DFT results

Task: estimate the DD-PBE0 on HSE06 geometries result for C on B's site next to interstitial H in BN in F-43m (charge -1, spin 1/2, about Cs symmetry) (remark: this charge is never the stable one).
Answer: net unpaired spin on all boron atoms combined 0.16 electrons, net unpaired spin on all carbon atoms combined 0.45 electrons, net unpaired spin on all hydrogen atoms combined 0.01 electrons and net unpaired spin on all nitrogen atoms combined 0.38 electrons